First-principles data

compound, space group, system, functional, remark, highest optical phonon frequency at Γ [1/cm]
PbSSeSn, "R-3m, No. 166", -1% isotropic strain within the (0001) plane, r²SCAN, without LO-TO splitting, 228
KIrSe2, R-3m, -, PBEsol, without LO-TO splitting, 220
AgGeRh2, "P4/mmm, No. 123", -, HSE06, without LO-TO splitting, 274
CaCdSn, "P6_3mc, No. 186", constrained to the SrCdSn lattice, r²SCAN, without LO-TO splitting, 174